Simulation summary

r2SCAN+rVV10 on r2SCAN geometries gives cleavage along the (01-12) plane of silica (SiO2) (space group P3_121) (α-quartz, cut through a 0.23 Å interplanar gap, terminations O and Si) (remark: not checked against measurements; a lower magnetic state may have been missed; may depend on the slab's thickness; the slab may have begun to change phase, so it may depend on the thickness; the clean faces are a reconstruction, which may need heat to form; the indices depend on the axes' setting, which may be turned 180° about c from the usual one) an ideal work of separation to form two surfaces relaxed with (1×1) periodicity of 2.81 J/m^2. r2SCAN meta-GGA predicts that decohesion at a (100) layer of rhodium atoms substituting for copper in copper (Cu) (space group Fm-3m) (Γ_Rh = 3.92 nm⁻² (1 per 4 primitive 2D cells), cell charge q = 0, cleaved between atomic planes spaced by 1.79 Å) (remark: not checked against measurements) has an energy per unit cross-sectional area to cleave into two relaxed surfaces of 3.71 J/m^2.